Simulation summary

tetragonal Mg2ZrIn4 (#139) / r2SCAN / mean Bader charge (Mg): 1.45 e / mean Bader charge (Zr): 0.87 e / mean Bader charge (In): -0.94 e
CsTlHI3 (Cmcm) / r2SCAN+rVV10 / mean Bader charge (Cs): 0.82 e / mean Bader charge (Tl): 0.60 e / mean Bader charge (H): 0.10 e / mean Bader charge (I): -0.51 e
tetragonal Pd (#139) / r2SCAN / mean Bader charge (Pd): 0.00 e
monoclinic C12H8FeN4S2 (#15) / r2SCAN+rVV10 / mean Bader charge (Fe): 1.22 e / mean Bader charge (C): 0.25 e / mean Bader charge (N): -1.34 e / mean Bader charge (H): 0.09 e / mean Bader charge (S): 0.20 e
triclinic La4Hf3O12 (#2) / r2SCAN / mean Bader charge (La): 2.14 e / mean Bader charge (Hf): 2.69 e / mean Bader charge (O): -1.39 e
CsLi2ICl2 (P21/m) / r2SCAN+rVV10 / mean Bader charge (Cs): 0.87 e / mean Bader charge (Li): 0.89 e / mean Bader charge (I): -0.86 e / mean Bader charge (Cl): -0.89 e
orthorhombic NiPt6Cu2 (#69) / r2SCAN / mean Bader charge (Ni): 0.51 e / mean Bader charge (Pt): -0.22 e / mean Bader charge (Cu): 0.42 e
orthorhombic LaRuAl4 (#51) / r2SCAN / mean Bader charge (La): 1.30 e / mean Bader charge (Ru): -4.63 e / mean Bader charge (Al): 0.83 e
monoclinic LaRhGeSi (#11) / r2SCAN / mean Bader charge (La): 1.48 e / mean Bader charge (Rh): -1.14 e / mean Bader charge (Ge): -0.77 e / mean Bader charge (Si): 0.43 e
triclinic Ca3GeSi2O9 (#2) / r2SCAN / mean Bader charge (Ca): 1.64 e / mean Bader charge (Ge): 2.48 e / mean Bader charge (Si): 3.31 e / mean Bader charge (O): -1.56 e
orthorhombic Y6MgRu5 (#71) / r2SCAN / mean Bader charge (Y): 1.45 e / mean Bader charge (Mg): 1.03 e / mean Bader charge (Ru): -1.94 e
triclinic C3H6Cl9N7OP6 (#2) / r2SCAN+rVV10 / mean Bader charge (C): 0.23 e / mean Bader charge (H): 0.06 e / mean Bader charge (P): 3.42 e / mean Bader charge (O): -1.38 e / mean Bader charge (N): -2.10 e / mean Bader charge (Cl): -0.62 e
monoclinic Ba3AgNb2O9 (#12) / r2SCAN / mean Bader charge (Ag): 1.05 e / mean Bader charge (Ba): 1.61 e / mean Bader charge (Nb): 2.80 e / mean Bader charge (O): -1.28 e
cubic TiTaFe4 (#216) / r2SCAN / mean Bader charge (Ti): 1.36 e / mean Bader charge (Ta): 0.76 e / mean Bader charge (Fe): -0.53 e
triclinic NbVF6 (#2) / r2SCAN+U / mean Bader charge (Nb): 2.70 e / mean Bader charge (V): 1.73 e / mean Bader charge (F): -0.74 e
orthorhombic Ca3Mg2Zn (#63) / r2SCAN / mean Bader charge (Ca): 1.02 e / mean Bader charge (Mg): -0.10 e / mean Bader charge (Zn): -2.86 e